Relaxed structures from a DFT study of Cr at the coincidence interface of Ru(0001) with Ta-terminated WC-type TaN(0001)

They can include metastable forms and reference structures, such as a clean host or a free molecule. Learned potentials proposed many of the starting structures, and made any amorphous part.

A periodic cell (CrN39Ru95Ta52, net moment 0.9 μB), relaxed in r2SCAN with the first 42 atoms held:
187
Lattice="10.8172 0 0 -5.4086 9.368 0 -5.4086 3.1227 23.8692" pbc="T T T"
Ru -0.046 1.542 0.071
Ru 8.016 1.461 0.108
Ru 2.66 1.69 0.108
Ru -1.348 3.868 0.1
Ru 1.404 4 0.096
Ru -2.651 6.147 0.096
Ru -0.004 6.244 0.089
Ru 5.537 6.213 0.108
Ru 2.725 6.268 0.1
Ru -4.056 8.632 0.071
Ru -1.39 8.596 0.1
Ru 1.235 8.585 0.096
Ru 4.089 8.559 0.071
Ru 5.303 1.584 0.248
Ru 6.787 3.802 0.248
Ru 4.124 3.978 0.248
N 0.848 2.87 20.222
N -6.237 6.509 20.219
N -3.352 7.193 20.222
N 2.492 8.669 20.222
N -5.413 9.367 20.196
N -2.526 10.082 20.219
N -7.475 11.509 20.219
N 3.747 3.616 20.254
N -4.156 4.309 20.254
N -1.231 5.017 20.259
N 1.672 5.795 20.259
N -0.453 7.92 20.259
N 0.396 10.807 20.254
Ta 5.404 3.121 21.706
Ta -2.441 3.787 21.707
Ta 0.52 4.522 21.709
Ta 3.342 5.363 21.707
Ta -4.619 5.99 21.709
Ta -1.757 6.651 21.709
Ta 1.225 7.559 21.709
Ta -6.657 8.221 21.673
Ta -3.798 8.862 21.673
Ta -0.914 9.583 21.707
Ta -8.734 10.367 21.709
Ta -5.783 11.017 21.673
Ta -2.886 11.743 21.709
Ru -0.006 4.677 2.221
Ru -1.362 7.027 2.222
Ru 1.351 7.025 2.221
Ru -5.416 9.366 2.243
Ru -1.385 2.303 2.253
Ru 1.316 2.349 2.262
Ru 6.75 2.295 2.323
Ru 4.014 2.367 2.32
Ru -2.698 4.662 2.275
Ru 2.709 4.702 2.271
Ru 5.444 4.7 2.321
Ru -4.041 7.045 2.264
Ru 4.095 7.02 2.25
Ru 2.706 9.336 2.264
Ru -2.729 9.406 2.252
Ru -0.028 9.364 2.273
Ru -0.007 6.241 4.346
Ru 8.107 1.537 4.395
Ru -0.016 1.554 4.369
Ru 2.678 1.567 4.383
Ru 5.39 1.552 4.404
Ru -1.361 3.891 4.362
Ru 1.339 3.905 4.364
Ru 4.051 3.912 4.41
Ru 6.763 3.891 4.407
Ru -2.703 6.244 4.365
Ru 2.705 6.246 4.367
Ru 5.417 6.254 4.385
Ru -4.061 8.595 4.373
Ru -1.367 8.588 4.366
Ru 1.342 8.575 4.361
Ru 4.057 8.576 4.37
Ru -1.378 2.323 6.536
Ru 1.327 2.336 6.542
Ru 4.043 2.333 6.548
Ru 6.765 2.33 6.547
Ru -2.717 4.687 6.53
Ru -0.026 4.668 6.507
Ru 2.687 4.67 6.529
Ru 5.401 4.687 6.547
Ru -4.058 7.037 6.538
Ru -1.358 7.04 6.504
Ru 1.358 7.012 6.51
Ru 4.062 7.017 6.539
Ru -5.42 9.364 6.537
Ru -2.715 9.38 6.536
Ru 0.007 9.365 6.531
Ru 2.705 9.359 6.546
Ru -1.413 3.877 8.627
Ru 1.299 3.885 8.627
Ru -0.013 6.234 8.576
Ru 2.723 6.205 8.625
Ru -2.705 6.281 8.622
Ru -1.345 8.626 8.621
Ru 1.372 8.557 8.627
Ru -0.05 1.541 8.658
Cr 8.09 1.51 8.687
Ru 2.666 1.577 8.67
Ru 5.419 1.552 8.664
Ru 4.04 3.889 8.663
Ru 6.749 3.905 8.663
Ru 5.433 6.252 8.67
Ru -4.061 8.612 8.659
Ru 4.071 8.569 8.663
Ru -0.145 4.713 10.683
Ru 1.36 6.881 10.679
Ru -1.268 7.103 10.669
Ru -1.469 2.306 10.802
Ru 4.079 2.346 10.812
Ru 1.231 2.383 10.821
Ru 6.717 2.372 10.831
Ru 2.652 4.593 10.77
Ru 5.382 4.638 10.813
Ru -2.773 4.755 10.768
Ru 4.084 6.941 10.814
Ru -3.966 7.085 10.819
Ru 2.71 9.22 10.832
Ru -5.423 9.365 10.838
Ru -2.669 9.431 10.814
Ru 0.089 9.364 10.77
Ta 2.528 2.372 13.07
Ta 5.417 3.121 13.089
Ta -2.423 3.795 13.073
Ta 0.535 4.534 13.079
Ta 3.34 5.363 13.073
Ta -4.618 5.997 13.071
Ta -1.747 6.643 13.077
Ta 1.224 7.566 13.077
Ta -6.657 8.223 13.09
Ta -3.797 8.861 13.088
Ta -0.908 9.578 13.072
Ta 2.101 10.376 13.068
Ta -5.775 11.029 13.086
N 3.753 3.616 14.529
N -4.15 4.31 14.529
N -1.218 5.023 14.529
N 1.674 5.802 14.53
N -0.448 7.917 14.526
N 0.402 10.808 14.531
N -2.057 2.147 14.561
N 0.857 2.873 14.557
N 4.58 6.514 14.559
N -3.352 7.192 14.554
N 2.497 8.675 14.557
N -5.41 9.372 14.573
N -2.523 10.078 14.558
Ta -1.666 6.716 15.95
Ta 2.5 2.407 15.954
Ta 5.408 3.122 15.953
Ta -2.489 3.835 15.952
Ta 0.426 4.569 15.952
Ta 3.333 5.295 15.952
Ta -4.574 5.999 15.954
Ta 1.24 7.453 15.951
Ta -6.66 8.172 15.96
Ta -3.748 8.883 15.959
Ta -0.844 9.606 15.951
Ta 2.073 10.33 15.954
Ta -5.819 11.051 15.959
N 0.838 2.891 17.39
N 3.746 3.61 17.392
N -4.158 4.317 17.392
N -1.243 5.04 17.392
N 1.664 5.773 17.392
N -6.24 6.484 17.39
N -3.327 7.195 17.39
N -0.425 7.923 17.392
N 2.484 8.65 17.39
N -5.41 9.368 17.387
N -2.498 10.09 17.389
N 0.407 10.808 17.391
N -7.492 11.529 17.39
Ta 5.406 3.122 18.832
Ta -2.492 3.835 18.828
Ta 0.422 4.568 18.833
Ta 3.328 5.293 18.828
Ta -4.576 5.998 18.825
Ta -1.667 6.715 18.832
Ta 1.237 7.451 18.832
Ta -6.663 8.169 18.814
Ta -3.748 8.882 18.814
Ta -0.845 9.604 18.828
Ta -8.747 10.328 18.825
Ta -5.823 11.05 18.814
Ta -2.911 11.776 18.825

A periodic cell (CrN39Ru95Ta52, net moment 0.9 μB), relaxed in r2SCAN with the first 42 atoms held:
187
Lattice="10.8172 0 0 -5.4086 9.368 0 -5.4086 3.1227 23.8692" pbc="T T T"
Ru -0.046 1.542 0.071
Ru 8.016 1.461 0.108
Ru 2.66 1.69 0.108
Ru -1.348 3.868 0.1
Ru 1.404 4 0.096
Ru -2.651 6.147 0.096
Ru -0.004 6.244 0.089
Ru 5.537 6.213 0.108
Ru 2.725 6.268 0.1
Ru -4.056 8.632 0.071
Ru -1.39 8.596 0.1
Ru 1.235 8.585 0.096
Ru 4.089 8.559 0.071
Ru 5.303 1.584 0.248
Ru 6.787 3.802 0.248
Ru 4.124 3.978 0.248
N 0.848 2.87 20.222
N -6.237 6.509 20.219
N -3.352 7.193 20.222
N 2.492 8.669 20.222
N -5.413 9.367 20.196
N -2.526 10.082 20.219
N -7.475 11.509 20.219
N 3.747 3.616 20.254
N -4.156 4.309 20.254
N -1.231 5.017 20.259
N 1.672 5.795 20.259
N -0.453 7.92 20.259
N 0.396 10.807 20.254
Ta 5.404 3.121 21.706
Ta -2.441 3.787 21.707
Ta 0.52 4.522 21.709
Ta 3.342 5.363 21.707
Ta -4.619 5.99 21.709
Ta -1.757 6.651 21.709
Ta 1.225 7.559 21.709
Ta -6.657 8.221 21.673
Ta -3.798 8.862 21.673
Ta -0.914 9.583 21.707
Ta -8.734 10.367 21.709
Ta -5.783 11.017 21.673
Ta -2.886 11.743 21.709
Ru -0.005 4.677 2.221
Ru -1.359 7.028 2.222
Ru 1.354 7.026 2.221
Ru -5.412 9.365 2.24
Ru -1.382 2.305 2.255
Ru 1.318 2.348 2.263
Ru 6.752 2.297 2.322
Ru 4.018 2.367 2.325
Ru -2.695 4.662 2.273
Ru 2.711 4.702 2.27
Ru 5.448 4.698 2.324
Ru -4.038 7.045 2.265
Ru 4.097 7.021 2.251
Ru 2.709 9.335 2.262
Ru -2.727 9.406 2.252
Ru -0.027 9.364 2.27
Ru -0.002 6.242 4.345
Ru 8.113 1.538 4.382
Ru -0.013 1.556 4.374
Ru 2.683 1.568 4.385
Ru 5.394 1.555 4.406
Ru -1.356 3.889 4.363
Ru 1.343 3.905 4.363
Ru 4.057 3.911 4.407
Ru 6.767 3.891 4.419
Ru -2.701 6.245 4.361
Ru 2.709 6.247 4.365
Ru 5.424 6.255 4.383
Ru -4.056 8.595 4.373
Ru -1.363 8.588 4.364
Ru 1.348 8.574 4.363
Ru 4.061 8.576 4.373
Ru -1.37 2.329 6.538
Ru 1.333 2.337 6.542
Ru 4.051 2.337 6.549
Ru 6.764 2.343 6.547
Ru -2.719 4.689 6.531
Ru -0.019 4.672 6.506
Ru 2.696 4.671 6.529
Ru 5.417 4.682 6.55
Ru -4.05 7.036 6.541
Ru -1.352 7.041 6.506
Ru 1.366 7.012 6.505
Ru 4.071 7.015 6.536
Ru -5.41 9.364 6.535
Ru -2.708 9.381 6.536
Ru 0.011 9.365 6.529
Ru 2.712 9.35 6.542
Ru -1.411 3.883 8.619
Ru 1.307 3.887 8.624
Ru -0.001 6.24 8.577
Ru 2.736 6.208 8.622
Ru -2.697 6.283 8.627
Ru -1.341 8.628 8.623
Ru 1.382 8.551 8.625
Ru -0.033 1.549 8.66
Ru 8.106 1.528 8.671
Ru 2.678 1.58 8.67
Ru 5.417 1.564 8.665
Ru 4.059 3.887 8.666
Cr 6.752 3.904 8.672
Ru 5.45 6.25 8.668
Ru -4.051 8.614 8.659
Ru 4.08 8.561 8.659
Ru -0.135 4.722 10.673
Ru 1.377 6.888 10.68
Ru -1.249 7.11 10.675
Ru -1.436 2.343 10.812
Ru 4.106 2.349 10.826
Ru 1.243 2.389 10.819
Ru 6.743 2.376 10.812
Ru 2.66 4.593 10.762
Ru 5.39 4.643 10.815
Ru -2.78 4.748 10.756
Ru 4.1 6.948 10.811
Ru -3.959 7.087 10.815
Ru 2.714 9.241 10.82
Ru -5.41 9.364 10.843
Ru -2.662 9.437 10.818
Ru 0.094 9.368 10.767
Ta 2.517 2.369 13.072
Ta 5.401 3.128 13.095
Ta -2.43 3.795 13.071
Ta 0.525 4.533 13.076
Ta 3.334 5.369 13.068
Ta -4.62 5.998 13.075
Ta -1.754 6.644 13.077
Ta 1.214 7.562 13.079
Ta -6.662 8.223 13.088
Ta -3.8 8.86 13.09
Ta -0.913 9.577 13.072
Ta 2.086 10.373 13.065
Ta -5.78 11.02 13.089
N 3.747 3.617 14.53
N -4.156 4.312 14.531
N -1.225 5.021 14.528
N 1.667 5.802 14.528
N -0.455 7.915 14.528
N 0.395 10.81 14.53
N -2.065 2.147 14.556
N 0.851 2.87 14.556
N 4.575 6.513 14.559
N -3.356 7.192 14.557
N 2.491 8.675 14.556
N -5.414 9.367 14.575
N -2.527 10.077 14.559
Ta 2.496 2.407 15.954
Ta 5.404 3.123 15.954
Ta -2.494 3.835 15.952
Ta 0.421 4.568 15.95
Ta 3.328 5.295 15.951
Ta -4.579 5.999 15.955
Ta -1.67 6.715 15.951
Ta 1.236 7.453 15.951
Ta -6.665 8.171 15.96
Ta -3.752 8.882 15.96
Ta -0.848 9.606 15.952
Ta 2.069 10.329 15.953
Ta -5.824 11.05 15.959
N 0.835 2.89 17.39
N 3.743 3.61 17.392
N -4.16 4.317 17.392
N -1.246 5.039 17.392
N 1.66 5.773 17.392
N -6.244 6.484 17.39
N -3.33 7.195 17.39
N -0.428 7.923 17.392
N 2.481 8.65 17.39
N -5.413 9.368 17.387
N -2.501 10.09 17.39
N 0.404 10.808 17.392
N -7.495 11.529 17.389
Ta 5.404 3.122 18.832
Ta -2.493 3.835 18.828
Ta 0.42 4.568 18.832
Ta 3.326 5.293 18.828
Ta -4.577 5.998 18.826
Ta -1.669 6.715 18.832
Ta 1.235 7.451 18.832
Ta -6.665 8.169 18.814
Ta -3.75 8.882 18.814
Ta -0.846 9.604 18.828
Ta -8.748 10.328 18.825
Ta -5.824 11.05 18.814
Ta -2.913 11.775 18.826

A periodic cell (CrN39Ru95Ta52, net moment 1.6 μB), relaxed in r2SCAN with the first 42 atoms held:
187
Lattice="10.8172 0 0 -5.4086 9.368 0 -5.4086 3.1227 23.8692" pbc="T T T"
Ru -0.046 1.542 0.071
Ru 8.016 1.461 0.108
Ru 2.66 1.69 0.108
Ru -1.348 3.868 0.1
Ru 1.404 4 0.096
Ru -2.651 6.147 0.096
Ru -0.004 6.244 0.089
Ru 5.537 6.213 0.108
Ru 2.725 6.268 0.1
Ru -4.056 8.632 0.071
Ru -1.39 8.596 0.1
Ru 1.235 8.585 0.096
Ru 4.089 8.559 0.071
Ru 5.303 1.584 0.248
Ru 6.787 3.802 0.248
Ru 4.124 3.978 0.248
N 0.848 2.87 20.222
N -6.237 6.509 20.219
N -3.352 7.193 20.222
N 2.492 8.669 20.222
N -5.413 9.367 20.196
N -2.526 10.082 20.219
N -7.475 11.509 20.219
N 3.747 3.616 20.254
N -4.156 4.309 20.254
N -1.231 5.017 20.259
N 1.672 5.795 20.259
N -0.453 7.92 20.259
N 0.396 10.807 20.254
Ta 5.404 3.121 21.706
Ta -2.441 3.787 21.707
Ta 0.52 4.522 21.709
Ta 3.342 5.363 21.707
Ta -4.619 5.99 21.709
Ta -1.757 6.651 21.709
Ta 1.225 7.559 21.709
Ta -6.657 8.221 21.673
Ta -3.798 8.862 21.673
Ta -0.914 9.583 21.707
Ta -8.734 10.367 21.709
Ta -5.783 11.017 21.673
Ta -2.886 11.743 21.709
Ru -0.007 4.679 2.221
Ru -1.362 7.03 2.222
Ru 1.352 7.028 2.222
Ru -5.415 9.368 2.238
Ru -1.384 2.306 2.251
Ru 6.748 2.299 2.322
Ru 1.316 2.351 2.262
Ru 4.015 2.37 2.322
Ru -2.697 4.664 2.27
Ru 2.709 4.704 2.271
Ru 5.444 4.702 2.322
Ru -4.041 7.049 2.263
Ru 4.094 7.022 2.255
Ru 2.706 9.338 2.263
Ru -2.729 9.409 2.252
Ru -0.029 9.367 2.271
Ru -0.009 6.246 4.345
Ru 8.107 1.543 4.382
Ru -0.017 1.562 4.37
Ru 2.679 1.571 4.384
Ru 5.39 1.558 4.409
Ru -1.36 3.895 4.365
Ru 1.337 3.909 4.362
Ru 4.052 3.916 4.412
Ru 6.762 3.895 4.408
Ru -2.703 6.249 4.362
Ru 2.705 6.251 4.366
Ru 5.417 6.259 4.384
Ru -4.06 8.599 4.374
Ru -1.368 8.593 4.367
Ru 1.343 8.579 4.363
Ru 4.056 8.581 4.373
Ru -1.374 2.335 6.534
Ru 1.327 2.344 6.54
Ru 6.757 2.34 6.547
Ru -2.718 4.699 6.527
Ru -0.026 4.678 6.507
Ru 2.69 4.675 6.524
Ru 5.399 4.692 6.541
Ru -4.056 7.047 6.535
Ru -1.36 7.048 6.506
Ru 1.357 7.021 6.503
Ru 4.061 7.022 6.541
Ru -5.411 9.372 6.528
Ru -2.715 9.387 6.54
Ru 0.005 9.369 6.53
Ru 2.701 9.356 6.535
Ru 4.043 2.342 6.551
Ru -1.407 3.895 8.624
Ru 1.3 3.895 8.623
Ru -0.01 6.248 8.576
Ru 2.726 6.211 8.625
Ru -2.707 6.292 8.625
Ru -1.346 8.634 8.625
Ru 1.379 8.556 8.633
Ru 8.098 1.527 8.664
Ru -0.037 1.554 8.656
Ru 2.668 1.588 8.669
Ru 5.411 1.564 8.668
Ru 4.043 3.903 8.673
Ru 6.744 3.916 8.661
Ru 5.429 6.261 8.663
Ru -4.063 8.62 8.666
Ru 4.075 8.574 8.651
Ru -0.136 4.729 10.682
Ru 1.372 6.892 10.683
Cr 4.089 6.946 10.731
Ru -1.268 7.115 10.675
Ru -1.446 2.338 10.812
Ru 1.229 2.396 10.823
Ru 4.092 2.361 10.822
Ru 6.722 2.378 10.827
Ru 2.647 4.59 10.779
Ru 5.391 4.655 10.825
Ru -2.777 4.768 10.766
Ru -3.968 7.105 10.839
Ru 2.718 9.235 10.823
Ru -5.412 9.373 10.84
Ru -2.672 9.449 10.818
Ru 0.093 9.369 10.77
Ta 2.522 2.361 13.072
Ta 5.403 3.119 13.096
Ta -2.428 3.79 13.069
Ta 0.53 4.528 13.079
Ta 3.347 5.374 13.071
Ta -4.623 5.986 13.075
Ta -1.748 6.637 13.08
Ta 1.228 7.564 13.078
Ta -6.652 8.214 13.094
Ta -3.795 8.855 13.094
Ta -0.911 9.573 13.074
Ta 2.093 10.366 13.071
Ta -5.775 11.019 13.089
N 3.748 3.613 14.531
N -4.153 4.305 14.532
N -1.22 5.017 14.53
N 1.671 5.798 14.528
N -0.449 7.911 14.528
N 0.399 10.805 14.532
N -2.059 2.143 14.558
N 0.854 2.866 14.557
N 4.582 6.508 14.569
N -3.349 7.187 14.559
N 2.499 8.672 14.555
N -5.411 9.363 14.573
N -2.523 10.073 14.561
Ta 2.498 2.404 15.955
Ta 5.407 3.119 15.955
Ta -2.49 3.83 15.952
Ta 0.424 4.565 15.951
Ta 3.331 5.292 15.953
Ta -4.574 5.995 15.957
Ta -1.666 6.713 15.952
Ta 1.239 7.449 15.952
Ta -6.661 8.167 15.96
Ta -3.748 8.878 15.962
Ta -0.845 9.602 15.953
Ta 2.072 10.327 15.953
Ta -5.82 11.046 15.959
N 0.838 2.888 17.39
N 3.745 3.607 17.392
N -4.158 4.315 17.393
N -1.243 5.037 17.392
N 1.662 5.77 17.392
N -6.241 6.482 17.391
N -3.327 7.192 17.391
N -0.425 7.921 17.392
N 2.484 8.648 17.39
N -5.411 9.365 17.387
N -2.498 10.088 17.39
N 0.406 10.805 17.392
N -7.493 11.526 17.389
Ta 5.406 3.12 18.833
Ta -2.492 3.834 18.828
Ta 0.422 4.566 18.833
Ta 3.328 5.292 18.828
Ta -4.576 5.997 18.826
Ta -1.667 6.713 18.833
Ta 1.237 7.449 18.832
Ta -6.663 8.168 18.814
Ta -3.749 8.881 18.815
Ta -0.845 9.603 18.828
Ta -8.747 10.326 18.826
Ta -5.823 11.048 18.814
Ta -2.912 11.774 18.826

A periodic cell (CrN39Ru95Ta52, net moment 1.6 μB), relaxed in r2SCAN with the first 42 atoms held:
187
Lattice="10.8172 0 0 -5.4086 9.368 0 -5.4086 3.1227 23.8692" pbc="T T T"
Ru -0.046 1.542 0.071
Ru 8.016 1.461 0.108
Ru 2.66 1.69 0.108
Ru -1.348 3.868 0.1
Ru 1.404 4 0.096
Ru -2.651 6.147 0.096
Ru -0.004 6.244 0.089
Ru 5.537 6.213 0.108
Ru 2.725 6.268 0.1
Ru -4.056 8.632 0.071
Ru -1.39 8.596 0.1
Ru 1.235 8.585 0.096
Ru 4.089 8.559 0.071
Ru 5.303 1.584 0.248
Ru 6.787 3.802 0.248
Ru 4.124 3.978 0.248
N 0.848 2.87 20.222
N -6.237 6.509 20.219
N -3.352 7.193 20.222
N 2.492 8.669 20.222
N -5.413 9.367 20.196
N -2.526 10.082 20.219
N -7.475 11.509 20.219
N 3.747 3.616 20.254
N -4.156 4.309 20.254
N -1.231 5.017 20.259
N 1.672 5.795 20.259
N -0.453 7.92 20.259
N 0.396 10.807 20.254
Ta 5.404 3.121 21.706
Ta -2.441 3.787 21.707
Ta 0.52 4.522 21.709
Ta 3.342 5.363 21.707
Ta -4.619 5.99 21.709
Ta -1.757 6.651 21.709
Ta 1.225 7.559 21.709
Ta -6.657 8.221 21.673
Ta -3.798 8.862 21.673
Ta -0.914 9.583 21.707
Ta -8.734 10.367 21.709
Ta -5.783 11.017 21.673
Ta -2.886 11.743 21.709
Ru 0.003 4.673 2.225
Ru -1.352 7.025 2.223
Ru 1.363 7.022 2.222
Ru -5.403 9.361 2.24
Ru -1.372 2.3 2.25
Ru 1.326 2.344 2.264
Ru 6.761 2.292 2.32
Ru 4.027 2.364 2.322
Ru -2.686 4.659 2.273
Ru 2.72 4.7 2.27
Ru 5.456 4.696 2.323
Ru -4.029 7.042 2.263
Ru 4.107 7.017 2.252
Ru 2.718 9.332 2.264
Ru -2.717 9.402 2.252
Ru -0.017 9.361 2.271
Ru 0.015 6.237 4.345
Ru 0.004 1.549 4.373
Ru 5.413 1.547 4.409
Ru 8.125 1.531 4.383
Ru 2.701 1.558 4.382
Ru -1.338 3.883 4.367
Ru 1.361 3.898 4.362
Ru 4.077 3.904 4.407
Ru 6.782 3.884 4.408
Ru -2.682 6.24 4.365
Ru 2.728 6.241 4.364
Ru 5.44 6.249 4.386
Ru -4.039 8.588 4.376
Ru -1.346 8.583 4.366
Ru 1.364 8.571 4.363
Ru 4.077 8.57 4.377
Ru -1.34 2.314 6.525
Ru 1.354 2.319 6.534
Ru 4.074 2.323 6.547
Ru -2.686 4.69 6.521
Ru 0.01 4.663 6.503
Ru 2.728 4.668 6.513
Ru 5.436 4.678 6.547
Ru -4.021 7.027 6.547
Ru -1.331 7.028 6.501
Ru 1.396 7.002 6.502
Ru 4.095 7.006 6.54
Ru 2.734 9.341 6.545
Ru -5.387 9.356 6.538
Ru -2.682 9.367 6.54
Ru 0.033 9.351 6.534
Ru 6.79 2.326 6.55
Ru -1.366 3.878 8.62
Ru 1.357 3.871 8.602
Ru 0.037 6.228 8.577
Ru 2.771 6.193 8.631
Ru -2.652 6.271 8.64
Ru 1.41 8.53 8.632
Ru -1.309 8.602 8.638
Ru -0.002 1.539 8.668
Ru 5.446 1.542 8.667
Ru 8.135 1.514 8.672
Ru 2.703 1.562 8.668
Ru 4.087 3.873 8.658
Ru 6.794 3.901 8.668
Ru 5.476 6.242 8.67
Ru -4.023 8.599 8.666
Ru 4.106 8.552 8.663
Cr -0.073 4.662 10.519
Ru 1.422 6.841 10.706
Ru -1.185 7.069 10.711
Ru -1.405 2.341 10.819
Ru 4.131 2.324 10.819
Ru 1.26 2.396 10.829
Ru 6.759 2.355 10.812
Ru 2.705 4.567 10.753
Ru 5.433 4.623 10.815
Ru -2.694 4.75 10.797
Ru 4.149 6.939 10.819
Ru -3.917 7.082 10.825
Ru 2.738 9.228 10.83
Ru -5.386 9.356 10.844
Ru -2.63 9.417 10.819
Ru 0.124 9.357 10.778
Ta 0.472 4.566 13.046
Ta 2.502 2.395 13.073
Ta 5.387 3.126 13.096
Ta -2.474 3.793 13.09
Ta 3.301 5.383 13.066
Ta -4.65 6.004 13.072
Ta -1.8 6.667 13.09
Ta 1.189 7.564 13.082
Ta -6.678 8.228 13.091
Ta -3.81 8.87 13.089
Ta -0.924 9.587 13.074
Ta 2.073 10.369 13.073
Ta -5.789 11.03 13.091
N 0.837 2.89 14.537
N 3.729 3.63 14.528
N -4.179 4.32 14.538
N -1.261 5.035 14.527
N 1.642 5.805 14.519
N -0.478 7.923 14.534
N 0.383 10.814 14.532
N -2.079 2.148 14.562
N 4.555 6.519 14.56
N -3.381 7.202 14.566
N 2.474 8.676 14.559
N -5.428 9.374 14.576
N -2.541 10.089 14.557
Ta 0.404 4.576 15.938
Ta 3.311 5.301 15.95
Ta 2.482 2.416 15.952
Ta 5.39 3.128 15.955
Ta -2.509 3.839 15.957
Ta -4.596 6.005 15.957
Ta -1.687 6.723 15.956
Ta 1.219 7.457 15.953
Ta -6.679 8.177 15.961
Ta -3.767 8.891 15.961
Ta -0.862 9.613 15.954
Ta 2.057 10.333 15.956
Ta -5.837 11.057 15.959
N 0.825 2.898 17.386
N 3.732 3.615 17.391
N -4.171 4.321 17.394
N -1.254 5.043 17.391
N 1.648 5.775 17.388
N -6.255 6.488 17.39
N -3.341 7.2 17.393
N -0.438 7.928 17.393
N 2.471 8.653 17.391
N -5.423 9.373 17.387
N -2.51 10.096 17.389
N 0.395 10.812 17.393
N -7.504 11.532 17.39
Ta 5.399 3.124 18.833
Ta -2.498 3.837 18.829
Ta 0.415 4.57 18.83
Ta 3.32 5.295 18.827
Ta -4.583 6 18.827
Ta -1.674 6.717 18.834
Ta 1.23 7.452 18.833
Ta -6.67 8.171 18.814
Ta -3.755 8.885 18.815
Ta -0.851 9.607 18.829
Ta -8.753 10.329 18.826
Ta -5.829 11.052 18.813
Ta -2.918 11.778 18.825
